{"compound": "a-Al₂O₃ with a surface OH coverage of 7.2 per nm²", "system": "reaction HfCpCl3 → Hf(C5H5)Cl2* + Cl* (with one of the surface's OH pulled off it and onto the Hf in the product's settled form; HfCpCl3 = trichloro(cyclopentadienyl)hafnium), 1.11 nm² cell, gas at 10 Pa", "method": "transition-state theory on optB88-vdW//r²SCAN+rVV10", "remark": "r2SCAN+rVV10 missed its lab check on sticking probabilities; includes a surface proton's move; one patch of a glass that a learned potential made; other bonds change too; the product can fall back, so it assumes a further step that takes 1 s; the saddle may be that of another motion; the slab has a lower form", "lg(r_net / s⁻¹) per site, competing pathways excluded, T = 150 °C": -5.1, "lg(r_net / s⁻¹) per site, competing pathways excluded, T = 250 °C": -4.1, "lg(r_net / s⁻¹) per site, competing pathways excluded, T = 350 °C": -4.6, "lg(r_net / s⁻¹) per site, competing pathways excluded, T = 450 °C": -6.0}
{"compound": "bare Cu(111)", "system": "reaction [C4H8S]H* + RuO4 → [C4H8S]ORuO2(OH)* at a full inhibitor layer of butanethiol (bound by BuSH → C4H9S* + ½ H2; 6.1 per nm²), 1.48 nm² cell, gas at 10 Pa", "method": "transition-state theory on r²SCAN+rVV10", "remark": "not checked against measurements; an unconfirmed saddle; the adsorbed precursor is ionized, so this holds only at about one per cell; with estimated vibrations", "lg(r_net / s⁻¹) per site, competing pathways excluded, T = 150 °C": -4.3, "lg(r_net / s⁻¹) per site, competing pathways excluded, T = 250 °C": -3.3, "lg(r_net / s⁻¹) per site, competing pathways excluded, T = 350 °C": -2.8}
{"compound": "a-HfO₂ with a surface OH coverage of 6.7 per nm²", "system": "reaction O-[C4H12NSi]* + Ru(EtCp)2 → O-Ru(EtCp)* + [C4H12NSi]EtCp (Ru(EtCp)2 = bis(ethylcyclopentadienyl)ruthenium) at a full inhibitor layer of bis(dimethylamino)dimethylsilane (bound by SiMe2(NMe2)2 + H* → SiC4H12N* + C2H7N; 1.7 per nm²), 1.19 nm² cell, gas at 10 Pa", "method": "transition-state theory on optB88-vdW//r²SCAN+rVV10", "remark": "not checked against measurements; from a constrained structure, not a true saddle; one patch of a glass that a learned potential made; the final products' energy is unknown; with estimated vibrations", "lg(r_net / s⁻¹) per site, competing pathways excluded, T = 150 °C": -51.6, "lg(r_net / s⁻¹) per site, competing pathways excluded, T = 250 °C": -42.1, "lg(r_net / s⁻¹) per site, competing pathways excluded, T = 350 °C": -35.6}
{"compound": "NH₂/NH-terminated amorphous Si₃N₄ (4.3 NH₂/nm², 4.3 NH/nm²)", "system": "reaction [C5H7O2]* + HfCp(OMe)3 → OMe* + [C5H7O2]Hf(C5H5)(OMe)2 (HfCp(OMe)3 = (cyclopentadienyl)trimethoxohafnium) at a full inhibitor layer of acetylacetone (enol) (bound by Hacac + NH2* → C5H7O2* + NH3; 3.4 per nm²), 1.16 nm² cell, gas at 10 Pa", "method": "transition-state theory on HSE06-D3(BJ)//r²SCAN+rVV10", "remark": "not checked against measurements; from a constrained structure, not a true saddle; its edge-sharing tetrahedra may be unusually reactive; one patch of a glass that a learned potential made; the final products' energy is unknown; the slab has a lower form; with estimated vibrations", "lg(r_net / s⁻¹) per site, competing pathways excluded, T = 150 °C": -51.2, "lg(r_net / s⁻¹) per site, competing pathways excluded, T = 250 °C": -42.5, "lg(r_net / s⁻¹) per site, competing pathways excluded, T = 350 °C": -36.5}
{"compound": "bare Ru(0001) slab", "system": "reaction Ru(dmbd)(CO)3 → Ru(dmbd)(CO)3* (between the inhibitors; Ru(dmbd)(CO)3 = tricarbonyl(2,3-dimethylbutadiene)ruthenium) at a full inhibitor layer of pyridine (bound by pyridine → pyridine*; 2.5 per nm²), 1.57 nm² cell, gas at 10 Pa", "method": "transition-state theory on optB88-vdW//r²SCAN+rVV10", "remark": "not checked against measurements; from a constrained structure, not a true saddle; other bonds change too; the inhibitors move aside, over an unknown barrier; the top may be a constrained point on the way into the layer; with estimated vibrations", "lg(r_net / s⁻¹) per site, competing pathways excluded, T = 150 °C": -11.0, "lg(r_net / s⁻¹) per site, competing pathways excluded, T = 250 °C": -9.4, "lg(r_net / s⁻¹) per site, competing pathways excluded, T = 350 °C": -8.3}
{"compound": "bare Mo(110) slab", "system": "reaction Mo(cht)(CO)3 → Mo(cht)(CO)2* + CO* (Mo(cht)(CO)3 = tricarbonyl(cycloheptatriene)molybdenum) at a full inhibitor layer of aniline (bound by aniline → C6H6N* + ½ H2; 2.6 per nm²), 1.54 nm² cell, gas at 10 Pa", "method": "transition-state theory on rev-vdW-DF2//r²SCAN+rVV10", "remark": "not checked against measurements; a higher saddle may lie on the way; from a constrained structure, not a true saddle; its electronic state is in doubt; with estimated vibrations", "lg(r_net / s⁻¹) per site, competing pathways excluded, T = 150 °C": -20.2, "lg(r_net / s⁻¹) per site, competing pathways excluded, T = 250 °C": -17.2, "lg(r_net / s⁻¹) per site, competing pathways excluded, T = 350 °C": -15.7}
{"compound": "H/Si(100)-(2×1) at one H per dimer atom", "system": "reaction PH2(tBu) → PH2* + tBu* (opening one of the surface's Si-Si bonds; PH2(tBu) = (tert-butyl)phosphine), 1.18 nm² cell, gas at 10 Pa", "method": "transition-state theory on rev-vdW-DF2//r²SCAN+rVV10", "remark": "this method missed its lab check on sticking probabilities; with estimated vibrations", "lg(r_net / s⁻¹) per site, competing pathways excluded, T = 150 °C": -21.2, "lg(r_net / s⁻¹) per site, competing pathways excluded, T = 250 °C": -17.2, "lg(r_net / s⁻¹) per site, competing pathways excluded, T = 350 °C": -14.4, "lg(r_net / s⁻¹) per site, competing pathways excluded, T = 450 °C": -12.6}
{"compound": "methyl-terminated amorphous SiO₂ with residual OH (2.8 Si-CH₃ and 1.4 OH per nm²), a model of SiOCH", "system": "reaction O-[C5H10F3Si]* + Ru(EtCp)2 → O-Ru(EtCp)* + [C5H10F3Si]EtCp (Ru(EtCp)2 = bis(ethylcyclopentadienyl)ruthenium) at a full inhibitor layer of (dimethylamino)dimethyl(3,3,3-trifluoropropyl)silane (bound by SiMe2(C2H4CF3)(NMe2) + H* → SiC5H10F3* + C2H7N; 0.7 per nm²), 1.45 nm² cell, gas at 10 Pa", "method": "transition-state theory on optB88-vdW//r²SCAN+rVV10", "remark": "not checked against measurements; a higher saddle may lie on the way; from a constrained structure, not a true saddle; one patch of a glass that a learned potential made; the slab may have a lower form; with estimated vibrations", "lg(r_net / s⁻¹) per site, competing pathways excluded, T = 150 °C": -37.0, "lg(r_net / s⁻¹) per site, competing pathways excluded, T = 250 °C": -29.2, "lg(r_net / s⁻¹) per site, competing pathways excluded, T = 350 °C": -23.8}
{"compound": "Cu₂O(100) with a bridging OH density of 5.6 nm⁻², as a model of the native oxide on Cu", "system": "reaction [C5H7O2]* + MoCl5 → Cl* + [C5H7O2]MoCl4* at a full inhibitor layer of acetylacetone (enol) (bound by Hacac + OH* → C5H7O2* + H2O; 2.8 per nm²), less one molecule per cell,, 1.43 nm² cell, gas at 10 Pa", "method": "transition-state theory on optB88-vdW//r²SCAN+rVV10", "remark": "not checked against measurements; its electronic state is in doubt; other bonds change too; the product can fall back, so it assumes a further step that takes 1 s; with estimated vibrations", "lg(r_net / s⁻¹) per site, competing pathways excluded, T = 250 °C": -9.4, "lg(r_net / s⁻¹) per site, competing pathways excluded, T = 400 °C": -7.3, "lg(r_net / s⁻¹) per site, competing pathways excluded, T = 550 °C": -6.1}
{"compound": "bare W(110)", "system": "reaction Hf(MeCp)2Me(OMe) → C14H19HfO* + H* (by C-H scission; Hf(MeCp)2Me(OMe) = methoxo(methyl)bis(methylcyclopentadienyl)hafnium) at a full inhibitor layer of aniline (bound by aniline → C6H6N* + ½ H2; 2.0 per nm²), 1.48 nm² cell, gas at 10 Pa", "method": "transition-state theory on rev-vdW-DF2//r²SCAN+rVV10", "remark": "not checked against measurements; assumes that the H is carried off; with estimated vibrations", "lg(r_net / s⁻¹) per site, competing pathways excluded, T = 150 °C": -0.4, "lg(r_net / s⁻¹) per site, competing pathways excluded, T = 250 °C": -1.2, "lg(r_net / s⁻¹) per site, competing pathways excluded, T = 350 °C": -1.7}
{"compound": "a-Ta₂O₅ with a surface OH coverage of 4.7 per nm²", "system": "reaction C4H12NOSi* + H2 → C4H13NOSi + H* at a full inhibitor layer of bis(dimethylamino)dimethylsilane (bound by SiMe2(NMe2)2 + H* → SiC4H12N* + C2H7N; 3.1 per nm²), 1.27 nm² cell, gas at 10 Pa", "method": "transition-state theory on r²SCAN+rVV10", "remark": "this method missed its lab check on layers' densities and losses; an unconfirmed saddle; one patch of a glass that a learned potential made; the loss may only thin the layer; the slab has a lower form; with estimated vibrations", "lg(r_net / s⁻¹) per site, competing pathways excluded, T = 150 °C": -18.0, "lg(r_net / s⁻¹) per site, competing pathways excluded, T = 250 °C": -13.2, "lg(r_net / s⁻¹) per site, competing pathways excluded, T = 350 °C": -10.3, "lg(r_net / s⁻¹) per site, competing pathways excluded, T = 450 °C": -8.2}
{"compound": "clean (100)-oriented TiN surface", "system": "reaction HfCpCl3 → C5H4Cl3Hf* + H* (by C-H scission, with the H going to the surface's N; HfCpCl3 = trichloro(cyclopentadienyl)hafnium), 1.16 nm² cell, gas at 10 Pa", "method": "transition-state theory on rev-vdW-DF2//r²SCAN+rVV10", "remark": "this method missed its lab check on sticking probabilities; the product can fall back, so it assumes a further step that takes 1 s; with estimated vibrations", "lg(r_net / s⁻¹) per site, competing pathways excluded, T = 150 °C": -10.6, "lg(r_net / s⁻¹) per site, competing pathways excluded, T = 250 °C": -8.4, "lg(r_net / s⁻¹) per site, competing pathways excluded, T = 350 °C": -6.9, "lg(r_net / s⁻¹) per site, competing pathways excluded, T = 450 °C": -6.4}